RPBE on rescaled PBEsol geometries predicts that (0001) cleavage through a layer of interstitial F in Co (P6_3/mmc) (fluorine sheet concentration 4.78/nm², equivalent to 1 in every 4 primitive planar cells, neutral supercell, split at an interlayer distance of 1.98 Å) (remark: not checked against measurements) has an E_seg per F atom (bulk → relaxed cleavage surface, negative values weaken cohesion) of -4.74 eV, a relative change in relaxed cleavage energy compared with the pristine crystal of -91.1 % and a relaxed cleavage energy (sum over both faces) of 0.339 J/m².

HSE06 ΔSCF on r²SCAN geometries gives Mg on Al's site next to Si on Al's site in alpha-Al2O3 (R-3c) (charge 0, atom: Mg with 6 O at 1.93 to 2.11 Å, part of the defect) (remark: such values missed their lab check, which had only other elements; the frozen core may make Mg's shifts 10 to 20% too large) a Mg 2p core-level binding energy shift relative to substitutional Mg on the Al site in charge state -1 of 0.55 eV.

HSE predicts that Si on Hf's site near the interface of Hf0.5Zr0.5O2/SiO2 on Si(001) (0.8 Å into the amorphous SiO2 from interface 2, the first interface of SiO2 with Hf0.5Zr0.5O2, at a site bonded to 5 O) (remark: one site in one model; a metastable level; this method missed its lab check) has a thermodynamic transition level ε(-1/-2) relative to the Si valence band maximum of 0.81 eV, an E_CBM(Si) − ε(-1/-2) of 0.32 eV, a (-1/-2) charge transition level above the VBM of amorphous SiO2 of 4.34 eV, a (-1/-2) charge transition level below the CBM of amorphous SiO2 of 3.13 eV, a (-1/-2) charge transition level above the VBM of amorphous Hf0.5Zr0.5O2 of 3.91 eV and a (-1/-2) charge transition level below the CBM of amorphous Hf0.5Zr0.5O2 of 1.40 eV.

r²SCAN gives the recoil ejection of Hf from the surface of monoclinic HfO2 (-111) slab, initially bare and then modified by exchanging O for 2 Br (3.1 per nm²) (Hf given momentum along the outward surface normal, 5 Hf-O and 2 Hf-Br bonds to the rest of the surface, Δz = 2.43 Å below the highest atom, 1.31 nm² cell, 0 K) (remark: not checked against measurements) a ΔE for removal of neutral Hf to infinity (all atoms frozen) of 23.29 eV.

HSE predicts that an unsaturated bond on a C atom bonded to three Si atoms, close to the interface of SiO2 on the polar faces of 4H-SiC, model 3 (0.8 Å into the 4H-SiC from interface 2, the C face, (000-1), of 4H-SiC against SiO2, total charge +1, reaction: C-H + H in a bond of the channel → bare C + H2) (remark: one path at one site in one model; the bonds that change differ from those named; this method missed its lab check) has an IS energy w.r.t. neutral DB + H2(g) + h⁺ at E_VBM(4H-SiC) of -1.91 eV, a relative energy of the transition state, referenced to the neutral dangling bond, gas-phase H2 and a 4H-SiC VBM hole of 0.54 eV and a reaction energy to the final state, referenced to neutral DB + free H2 molecule + h⁺ at E_V of 4H-SiC of 0.31 eV.

collision-limit rate theory on PW6B95-D3(BJ)//ωB97X-D3(BJ) gives gas-phase ligand exchange between Ti(CH3)F3 and Al(CH3)3 to form Ti(CH3)2F2 and Al(CH3)2F (remark: not checked against measurements; no saddle was found, and the real rate may be far lower) a log10 of an upper bound on the high-pressure-limit rate coefficient in cm³ molecule⁻¹ s⁻¹ at 100 °C of -9.7, a log10 of an upper bound on the high-pressure-limit rate coefficient in cm³ molecule⁻¹ s⁻¹ at 200 °C of -9.6, a log10 of an upper bound on the high-pressure-limit rate coefficient in cm³ molecule⁻¹ s⁻¹ at 300 °C of -9.5 and a log10 of an upper bound on the high-pressure-limit rate coefficient in cm³ molecule⁻¹ s⁻¹ at 400 °C of -9.5.

GGA-PBEsol gives the band of the Mo-O stretch of OH bonded to Mo (mixed with the torsion of OH bonded to Mo; 2 modes per cell) at the reacting site after the step O-MoOCl3* + H2O → O-MoOCl2(OH)* + HCl (earlier: MoOCl4 binds at O-H and loses Cl as HCl) on α-cristobalite SiO2(101) with 4.9 single silanols per nm² (1.6 nm² cell) (remark: not checked against measurements; the product may have lower forms; less sure, as it couples to atoms that were held) an IR intensity per cell from the dynamic dipole normal to the surface of 8.7 km/mol.

HSE gives non-defect Si-O bond near the interface of a-SiO2 covered by a-Y2O3 (0.7 Å into the amorphous SiO2 from interface 1, total charge 0, reaction: among the atoms of Si-O + a free H atom, a step that breaks Y-O, Y-O and Si-O and forms Y-O, Y-O, Y-O and O-H) (remark: one path at one site in one model; a more direct path may be much lower; an end point may not be fully relaxed; may include a change elsewhere in the stack; not checked against measurements) a relative energy of the transition state, referenced to the neutral site plus a free H atom of 1.34 eV.

r²SCAN+rVV10 predicts that polar orthorhombic Hf0.5Zr0.5O2 (space group 29) with cation-site Er at 6.25% and compensating O vacancies on 1.56% of the O sublattice (polar-phase (001) in-plane lattice, ε_∥ = 0%, this phase in its lowest-energy epitaxial orientation, single quasirandom Hf15Zr15Er2O63 supercell) has a mean Bader charge on Er atoms of 2.20 e, a mean Bader charge on Hf atoms of 2.73 e, a mean Bader charge on Zr atoms of 2.69 e and a mean Bader charge on O atoms of -1.36 e.

HSE06 on r²SCAN geometries gives an O atom (bonded to 2 In and 1 Ga at 1.86 to 2.16 Å) in amorphous In-Ga oxide (In:Ga = 1:1) (defect-free, quenched sample 6) (remark: such values missed their lab check; a learned potential made the glass) a ¹⁷O quadrupole coupling C_Q (eQV_zz/h) of -3.25 MHz.

r²SCAN+rVV10 predicts that a single Cu adatom on Al(111) with Pd in a quarter of its top layer (remark: this method missed its lab check on metal adatoms; the adatom is metastable, as it's lower once it enters or rearranges the surface; the adatom is partly embedded, or the surface buckles under it; probably depends on the cell's size; the added element's arrangement is assumed) has an adatom binding energy relative to the free atom (negative = bound) of -3.293 eV.

TASK gives defect complex of an oxygen vacancy and an added hydrogen atom near the a-La2O3/a-SiO2 heterointerface (z = 0.3 Å into amorphous SiO2, with z = 0 at interface 1) (remark: one site in one model; shallow levels aren't counted; the passivant doesn't stay bonded at the defect; includes a wider rearrangement of the stack; its depth differs with its charge) a preferred charge state for a Fermi level at the valence band top of amorphous La2O3 of 3 e and a q at E_F = E_CBM of amorphous La2O3 of -1 e.